Compound; Space group; Case; lab value; Method; DOS near E_F (about ±0.2 eV) [states/eV per atom]; Mean carrier speed at the Fermi energy [10⁵ m/s]; Directionally averaged bare plasma frequency [eV]; Orientation-averaged ρλ product [10⁻¹⁶ Ω m²]; Strain energy per atom [meV atom⁻¹]; Uniaxial tensile stress (negative in compression) [GPa]
potassium; No. 229; [110] axis strained uniaxially by -2%; unstrained K (Im-3m): plasma energy 3.9 eV; DFT (PBEsol); 0.740; 8.324; 4.215; 21.89; -1.548; 0.060